Relaxed structures from a DFT study of hexafluoroacetylacetone (enol) adsorbed on bare Ti(0001)

They can include metastable forms and reference structures, such as a clean host or a free molecule. Learned potentials proposed many of the starting structures, and made any amorphous part.

A slab (C5F6H2O2Ti64, net moment 6 μB), relaxed in r2SCAN+rVV10 with the first 32 atoms held:
79
Lattice="11.7103 0 0 -5.8552 10.1414 0 0 0 28" pbc="T T F"
Ti 0 1.69 5
Ti 2.928 1.69 5
Ti 5.855 1.69 5
Ti 8.783 1.69 5
Ti -1.464 4.226 5
Ti 1.464 4.226 5
Ti 4.391 4.226 5
Ti 7.319 4.226 5
Ti -2.928 6.761 5
Ti 0 6.761 5
Ti 2.928 6.761 5
Ti 5.855 6.761 5
Ti -4.391 9.296 5
Ti -1.464 9.296 5
Ti 1.464 9.296 5
Ti 4.391 9.296 5
Ti 1.464 0.845 7.313
Ti 4.391 0.845 7.313
Ti 7.319 0.845 7.313
Ti 10.246 0.845 7.313
Ti 0 3.381 7.313
Ti 2.928 3.381 7.313
Ti 5.855 3.381 7.313
Ti 8.783 3.381 7.313
Ti -1.464 5.916 7.313
Ti 1.464 5.916 7.313
Ti 4.391 5.916 7.313
Ti 7.319 5.916 7.313
Ti -2.928 8.451 7.313
Ti 0 8.451 7.313
Ti 2.928 8.451 7.313
Ti 5.855 8.451 7.313
Ti 2.856 1.78 9.699
Ti 6.023 1.753 9.712
Ti -1.495 4.181 9.736
Ti 7.337 4.308 9.747
Ti 5.86 6.72 9.742
Ti 2.915 6.753 9.719
Ti -1.446 9.183 9.688
Ti 4.397 9.288 9.734
Ti 0.024 1.606 9.784
Ti 8.816 1.608 9.81
Ti 1.464 4.232 9.771
Ti 4.323 4.156 9.786
Ti -2.993 6.828 9.785
Ti 0.022 6.763 9.764
Ti 1.363 9.314 9.787
Ti -4.266 9.364 9.773
Ti 4.452 0.889 11.696
Ti 8.686 3.316 11.941
Ti -0.059 3.352 11.901
Ti 5.841 3.446 11.89
Ti -1.512 5.865 11.883
Ti 1.468 5.916 11.938
Ti 4.369 5.937 11.912
Ti 2.921 8.439 11.88
Ti 5.919 8.461 11.864
Ti 10.29 0.795 11.998
Ti 7.313 5.957 11.996
Ti 7.29 0.777 12.056
Ti 1.602 0.898 12.063
Ti 2.83 3.363 12.089
Ti -0.088 8.425 12.067
Ti -2.814 8.517 12.073
O 5.679 0.029 13.15
C 3.22 0.12 13.536
O 4.31 2.348 13.454
C 3.015 1.605 13.738
C -1.333 9.483 13.681
H -3.435 9.705 14.061
H 4.898 2.306 14.235
F 0.072 8.136 14.998
C 2.585 2.087 15.099
F 2.254 3.399 15.071
C -0.971 9.002 15.06
F 1.528 1.396 15.53
F -2 8.368 15.636
F -0.583 9.991 15.894
F 3.561 1.978 16.036

A slab (C5F6H2O2Ti64, net moment 4.7 μB), relaxed in r2SCAN+rVV10 with the first 32 atoms held:
79
Lattice="11.7103 0 0 -5.8552 10.1414 0 0 0 28" pbc="T T F"
Ti 0 1.69 5
Ti 2.928 1.69 5
Ti 5.855 1.69 5
Ti 8.783 1.69 5
Ti -1.464 4.226 5
Ti 1.464 4.226 5
Ti 4.391 4.226 5
Ti 7.319 4.226 5
Ti -2.928 6.761 5
Ti 0 6.761 5
Ti 2.928 6.761 5
Ti 5.855 6.761 5
Ti -4.391 9.296 5
Ti -1.464 9.296 5
Ti 1.464 9.296 5
Ti 4.391 9.296 5
Ti 1.464 0.845 7.313
Ti 4.391 0.845 7.313
Ti 7.319 0.845 7.313
Ti 10.246 0.845 7.313
Ti 0 3.381 7.313
Ti 2.928 3.381 7.313
Ti 5.855 3.381 7.313
Ti 8.783 3.381 7.313
Ti -1.464 5.916 7.313
Ti 1.464 5.916 7.313
Ti 4.391 5.916 7.313
Ti 7.319 5.916 7.313
Ti -2.928 8.451 7.313
Ti 0 8.451 7.313
Ti 2.928 8.451 7.313
Ti 5.855 8.451 7.313
Ti 2.914 1.683 9.734
Ti 1.524 4.22 9.719
Ti -2.867 6.748 9.711
Ti 2.93 6.736 9.719
Ti 5.78 6.854 9.669
Ti 0.013 1.632 9.758
Ti 8.83 1.682 9.775
Ti 5.848 1.751 9.775
Ti -1.435 4.212 9.759
Ti 7.358 4.154 9.803
Ti 4.524 4.253 9.803
Ti 0.002 6.773 9.77
Ti -4.377 9.241 9.751
Ti -1.449 9.278 9.764
Ti 1.399 9.273 9.785
Ti 4.388 9.325 9.784
Ti 7.157 6.019 11.801
Ti 1.501 0.8 11.936
Ti 4.4 0.842 11.908
Ti 7.321 0.84 11.917
Ti 0.103 3.337 11.883
Ti 3.011 3.38 11.919
Ti 1.479 5.883 11.902
Ti 4.387 5.964 11.926
Ti 2.901 8.443 11.923
Ti 10.259 0.864 12.005
Ti 8.861 3.377 12.022
Ti -1.433 5.861 11.977
Ti 5.847 8.487 12.002
Ti 5.907 3.374 12.137
Ti -2.971 8.415 12.063
Ti -0.07 8.399 12.08
O -1.496 7.412 13.238
O -2.599 4.886 13.679
C 7.794 5.537 13.797
C -3.862 7.04 13.788
C -2.624 7.841 14.008
H 7.052 7.464 14.405
F 6.54 3.615 14.462
H -2.097 4.9 14.516
C 7.037 4.865 14.885
F 5.974 5.553 15.287
C -2.215 8.247 15.371
F -1.163 9.086 15.366
F 7.781 4.565 15.968
F -3.219 8.83 16.038
F -1.824 7.167 16.123

A slab (C5F6H2O2Ti64, net moment 8 μB), relaxed in r2SCAN+rVV10 with the first 32 atoms held:
79
Lattice="11.7103 0 0 -5.8552 10.1414 0 0 0 28" pbc="T T F"
Ti 0 1.69 5
Ti 2.928 1.69 5
Ti 5.855 1.69 5
Ti 8.783 1.69 5
Ti -1.464 4.226 5
Ti 1.464 4.226 5
Ti 4.391 4.226 5
Ti 7.319 4.226 5
Ti -2.928 6.761 5
Ti 0 6.761 5
Ti 2.928 6.761 5
Ti 5.855 6.761 5
Ti -4.391 9.296 5
Ti -1.464 9.296 5
Ti 1.464 9.296 5
Ti 4.391 9.296 5
Ti 1.464 0.845 7.313
Ti 4.391 0.845 7.313
Ti 7.319 0.845 7.313
Ti 10.246 0.845 7.313
Ti 0 3.381 7.313
Ti 2.928 3.381 7.313
Ti 5.855 3.381 7.313
Ti 8.783 3.381 7.313
Ti -1.464 5.916 7.313
Ti 1.464 5.916 7.313
Ti 4.391 5.916 7.313
Ti 7.319 5.916 7.313
Ti -2.928 8.451 7.313
Ti 0 8.451 7.313
Ti 2.928 8.451 7.313
Ti 5.855 8.451 7.313
Ti 8.783 1.694 9.645
Ti 5.838 1.688 9.728
Ti 0.022 1.751 9.74
Ti 1.459 4.191 9.738
Ti -1.417 4.25 9.744
Ti -0.071 6.787 9.719
Ti 1.493 9.218 9.726
Ti -4.428 9.308 9.719
Ti 4.372 9.261 9.738
Ti 2.991 1.673 9.84
Ti 4.402 4.247 9.796
Ti 7.287 4.209 9.795
Ti -2.951 6.73 9.771
Ti 5.863 6.745 9.809
Ti 2.98 6.752 9.778
Ti -1.436 9.352 9.792
Ti 7.363 0.809 11.834
Ti 10.225 0.85 11.804
Ti 1.437 0.831 11.928
Ti 8.862 3.343 11.861
Ti 1.412 5.962 11.85
Ti 0.038 8.434 11.947
Ti -2.936 8.484 11.897
Ti 5.864 8.478 11.947
Ti 0.013 3.401 11.979
Ti 2.923 3.456 12.016
Ti -1.472 5.917 11.965
Ti 7.331 5.858 12.023
Ti 2.95 8.446 11.982
Ti 4.503 0.858 12.13
Ti 5.858 3.278 12.073
Ti 4.391 5.881 12.082
H 6.225 1.586 13.031
F 1.387 2.465 13.17
F 4.411 7.73 13.204
O 4.226 2.54 13.305
O 5.958 4.978 13.289
C 3.718 4.726 14.142
C 5.078 5.282 14.322
C 3.717 3.264 14.369
H 2.993 5.234 14.777
C 5.499 6.077 15.31
C 3.23 2.61 15.424
F 6.693 6.642 15.352
F 3.15 1.294 15.51
F 4.746 6.458 16.318
F 2.706 3.2 16.479

A slab (C5F6H2O2Ti64, net moment 10.3 μB), relaxed in rev-vdW-DF2 with the first 32 atoms held:
79
Lattice="11.6682 0 0 -5.8341 10.1049 0 0 0 27.8992" pbc="T T F"
Ti 0 1.684 4.982
Ti 2.917 1.684 4.982
Ti 5.834 1.684 4.982
Ti 8.751 1.684 4.982
Ti -1.459 4.211 4.982
Ti 1.459 4.211 4.982
Ti 4.375 4.211 4.982
Ti 7.293 4.211 4.982
Ti -2.917 6.737 4.982
Ti 0 6.737 4.982
Ti 2.917 6.737 4.982
Ti 5.834 6.737 4.982
Ti -4.375 9.262 4.982
Ti -1.459 9.262 4.982
Ti 1.459 9.262 4.982
Ti 4.375 9.262 4.982
Ti 1.459 0.842 7.287
Ti 4.375 0.842 7.287
Ti 7.293 0.842 7.287
Ti 10.209 0.842 7.287
Ti 0 3.369 7.287
Ti 2.918 3.369 7.287
Ti 5.834 3.369 7.287
Ti 8.751 3.369 7.287
Ti -1.459 5.895 7.287
Ti 1.459 5.895 7.287
Ti 4.375 5.895 7.287
Ti 7.293 5.895 7.287
Ti -2.917 8.421 7.287
Ti 0 8.421 7.287
Ti 2.918 8.421 7.287
Ti 5.834 8.421 7.287
Ti 2.798 1.799 9.627
Ti 6.013 1.772 9.642
Ti -1.491 4.158 9.622
Ti 7.286 4.324 9.646
Ti 2.874 6.729 9.641
Ti -1.446 9.117 9.622
Ti 4.405 9.262 9.64
Ti -0.004 1.589 9.697
Ti 8.793 1.569 9.719
Ti 4.31 4.115 9.726
Ti 1.465 4.255 9.672
Ti 0.039 6.73 9.687
Ti 5.847 6.715 9.659
Ti -3.013 6.794 9.699
Ti -4.234 9.347 9.697
Ti 1.341 9.3 9.717
Ti 4.428 0.892 11.584
Ti -1.518 5.83 11.748
Ti 2.95 8.423 11.747
Ti -0.046 3.345 11.758
Ti 8.639 3.315 11.776
Ti 5.848 3.441 11.811
Ti 4.349 5.942 11.779
Ti 5.889 8.435 11.758
Ti 10.243 0.764 11.899
Ti 1.471 5.885 11.859
Ti 7.262 5.934 11.915
Ti 7.273 0.794 11.984
Ti 1.58 0.902 11.983
Ti 2.771 3.37 12.017
Ti -0.086 8.365 11.99
Ti -2.807 8.46 11.99
O 5.668 0.025 13.055
C 3.224 0.139 13.411
O 4.293 2.378 13.369
C -1.331 9.449 13.598
C 3.002 1.611 13.659
H -3.49 9.655 13.809
H 4.887 2.373 14.165
F 0.05 8.049 14.91
C 2.562 2.081 15.028
F 2.184 3.394 15
C -0.98 8.952 14.981
F 1.522 1.35 15.469
F -2.036 8.336 15.554
F -0.562 9.93 15.828
F 3.556 2.006 15.968

A slab (C5F6H2O2Ti64, net moment 2.9 μB), relaxed in vdW-DF2 with the first 32 atoms held:
79
Lattice="11.8977 0 0 -5.9488 10.3037 0 0 0 28.448" pbc="T T F"
Ti 0 1.717 5.08
Ti 2.975 1.717 5.08
Ti 5.949 1.717 5.08
Ti 8.924 1.717 5.08
Ti -1.487 4.294 5.08
Ti 1.487 4.294 5.08
Ti 4.461 4.294 5.08
Ti 7.436 4.294 5.08
Ti -2.975 6.869 5.08
Ti 0 6.869 5.08
Ti 2.975 6.869 5.08
Ti 5.949 6.869 5.08
Ti -4.461 9.445 5.08
Ti -1.487 9.445 5.08
Ti 1.487 9.445 5.08
Ti 4.461 9.445 5.08
Ti 1.487 0.859 7.43
Ti 4.461 0.859 7.43
Ti 7.436 0.859 7.43
Ti 10.41 0.859 7.43
Ti 0 3.435 7.43
Ti 2.975 3.435 7.43
Ti 5.949 3.435 7.43
Ti 8.924 3.435 7.43
Ti -1.487 6.011 7.43
Ti 1.487 6.011 7.43
Ti 4.461 6.011 7.43
Ti 7.436 6.011 7.43
Ti -2.975 8.586 7.43
Ti 0 8.586 7.43
Ti 2.975 8.586 7.43
Ti 5.949 8.586 7.43
Ti 2.837 1.817 9.837
Ti 6.116 1.792 9.836
Ti -1.496 4.239 9.807
Ti 7.477 4.398 9.805
Ti 2.944 6.857 9.837
Ti -1.481 9.325 9.83
Ti 4.484 9.435 9.824
Ti -0.023 1.629 9.885
Ti 8.946 1.603 9.911
Ti 4.389 4.187 9.934
Ti 1.494 4.334 9.861
Ti 5.957 6.812 9.851
Ti -3.046 6.929 9.877
Ti 0.042 6.877 9.883
Ti -4.35 9.496 9.888
Ti 1.381 9.478 9.914
Ti 4.488 0.953 11.835
Ti -0.025 3.406 11.997
Ti 8.851 3.38 12.001
Ti 6.05 3.539 12.002
Ti -1.53 5.943 11.98
Ti 4.43 6.034 12.037
Ti 2.993 8.582 11.989
Ti 5.968 8.564 11.987
Ti 10.425 0.766 12.12
Ti 1.499 5.998 12.092
Ti 7.436 6.048 12.119
Ti 7.396 0.821 12.236
Ti 1.561 0.89 12.229
Ti -0.099 8.537 12.241
Ti -2.878 8.615 12.214
Ti 2.84 3.445 12.256
O 5.723 0.062 13.308
C 3.236 0.03 13.761
O 4.092 2.384 13.789
C -1.36 9.625 13.905
C 2.888 1.482 14.051
H -3.476 9.693 14.238
H 4.685 2.439 14.572
F 0.164 8.325 15.212
C -0.938 9.178 15.286
C 2.347 1.854 15.411
F 1.853 3.146 15.439
F 1.333 1.011 15.78
F -1.941 8.494 15.92
F -0.552 10.209 16.123
F 3.306 1.808 16.42

A slab (C5F6H2O2Ti64, net moment 10 μB), relaxed in rev-vdW-DF2 with the first 32 atoms held:
79
Lattice="11.6682 0 0 -5.8341 10.1049 0 0 0 27.8992" pbc="T T F"
Ti 0 1.684 4.982
Ti 2.917 1.684 4.982
Ti 5.834 1.684 4.982
Ti 8.751 1.684 4.982
Ti -1.459 4.211 4.982
Ti 1.459 4.211 4.982
Ti 4.375 4.211 4.982
Ti 7.293 4.211 4.982
Ti -2.917 6.737 4.982
Ti 0 6.737 4.982
Ti 2.917 6.737 4.982
Ti 5.834 6.737 4.982
Ti -4.375 9.262 4.982
Ti -1.459 9.262 4.982
Ti 1.459 9.262 4.982
Ti 4.375 9.262 4.982
Ti 1.459 0.842 7.287
Ti 4.375 0.842 7.287
Ti 7.293 0.842 7.287
Ti 10.209 0.842 7.287
Ti 0 3.369 7.287
Ti 2.918 3.369 7.287
Ti 5.834 3.369 7.287
Ti 8.751 3.369 7.287
Ti -1.459 5.895 7.287
Ti 1.459 5.895 7.287
Ti 4.375 5.895 7.287
Ti 7.293 5.895 7.287
Ti -2.917 8.421 7.287
Ti 0 8.421 7.287
Ti 2.918 8.421 7.287
Ti 5.834 8.421 7.287
Ti 8.705 1.713 9.626
Ti -1.405 4.218 9.641
Ti -0.067 6.778 9.613
Ti 1.479 9.215 9.639
Ti -4.392 9.275 9.625
Ti 5.821 1.64 9.687
Ti 0.012 1.734 9.678
Ti 2.962 1.731 9.742
Ti 1.463 4.154 9.705
Ti 4.32 4.246 9.711
Ti 7.328 4.247 9.687
Ti -2.946 6.742 9.661
Ti 5.819 6.678 9.743
Ti 2.971 6.764 9.706
Ti 4.34 9.233 9.678
Ti -1.476 9.29 9.66
Ti 10.184 0.861 11.732
Ti 1.394 5.935 11.739
Ti 1.439 0.809 11.83
Ti 7.349 0.807 11.806
Ti 8.812 3.34 11.808
Ti -1.455 5.871 11.806
Ti -2.939 8.437 11.799
Ti 0.023 8.434 11.806
Ti 5.856 8.46 11.829
Ti 4.397 0.799 11.916
Ti 5.892 3.338 11.873
Ti -0.014 3.388 11.912
Ti 7.343 5.902 11.916
Ti 2.894 8.428 11.91
Ti 2.955 3.437 12.033
Ti 4.34 5.834 12.037
H 7.383 2.475 12.882
F 1.338 2.428 13.122
F 4.4 7.746 13.122
O 4.501 2.415 13.171
O 6 5 13.174
C 3.814 4.54 14.082
C 3.897 3.07 14.244
C 5.126 5.208 14.24
H 3.052 4.98 14.737
C 5.501 6.024 15.243
F 3.374 1.01 15.281
C 3.39 2.339 15.254
F 6.642 6.704 15.269
F 2.774 2.863 16.304
F 4.733 6.306 16.287

A slab (C5F6H2O2Ti64, net moment 3.7 μB), relaxed in vdW-DF2 with the first 32 atoms held:
79
Lattice="11.8977 0 0 -5.9488 10.3037 0 0 0 28.448" pbc="T T F"
Ti 0 1.717 5.08
Ti 2.975 1.717 5.08
Ti 5.949 1.717 5.08
Ti 8.924 1.717 5.08
Ti -1.487 4.294 5.08
Ti 1.487 4.294 5.08
Ti 4.461 4.294 5.08
Ti 7.436 4.294 5.08
Ti -2.975 6.869 5.08
Ti 0 6.869 5.08
Ti 2.975 6.869 5.08
Ti 5.949 6.869 5.08
Ti -4.461 9.445 5.08
Ti -1.487 9.445 5.08
Ti 1.487 9.445 5.08
Ti 4.461 9.445 5.08
Ti 1.487 0.859 7.43
Ti 4.461 0.859 7.43
Ti 7.436 0.859 7.43
Ti 10.41 0.859 7.43
Ti 0 3.435 7.43
Ti 2.975 3.435 7.43
Ti 5.949 3.435 7.43
Ti 8.924 3.435 7.43
Ti -1.487 6.011 7.43
Ti 1.487 6.011 7.43
Ti 4.461 6.011 7.43
Ti 7.436 6.011 7.43
Ti -2.975 8.586 7.43
Ti 0 8.586 7.43
Ti 2.975 8.586 7.43
Ti 5.949 8.586 7.43
Ti 8.877 1.746 9.818
Ti -1.434 4.292 9.831
Ti -3.002 6.876 9.848
Ti -0.067 6.911 9.8
Ti 1.515 9.401 9.83
Ti -4.488 9.463 9.819
Ti -1.504 9.469 9.849
Ti 3.013 1.749 9.936
Ti 5.936 1.667 9.883
Ti 0.022 1.771 9.871
Ti 1.487 4.247 9.89
Ti 4.419 4.32 9.895
Ti 7.476 4.332 9.883
Ti 5.942 6.822 9.936
Ti 3.017 6.895 9.891
Ti 4.427 9.401 9.871
Ti 7.496 0.82 12.046
Ti 10.392 0.871 11.956
Ti 8.99 3.405 12.047
Ti -1.492 5.982 12.032
Ti 1.407 6.059 11.97
Ti -3.005 8.607 12.024
Ti 0.024 8.607 12.033
Ti 1.462 0.818 12.08
Ti 6.016 3.399 12.102
Ti 5.973 8.633 12.078
Ti 4.484 0.805 12.158
Ti -0.015 3.463 12.152
Ti 3.013 3.521 12.237
Ti 4.41 5.939 12.238
Ti 7.497 6.022 12.157
Ti 2.944 8.589 12.151
H 7.529 2.525 13.112
F 1.392 2.491 13.376
O 4.559 2.463 13.417
O 6.101 5.128 13.417
F 4.489 7.859 13.375
C 3.96 4.589 14.434
C 4.037 3.109 14.563
C 5.28 5.265 14.561
H 3.221 5.017 15.108
F 6.849 6.763 15.548
F 3.538 1.001 15.558
C 3.588 2.354 15.576
C 5.705 6.041 15.569
F 3.047 2.849 16.705
F 5.002 6.27 16.694
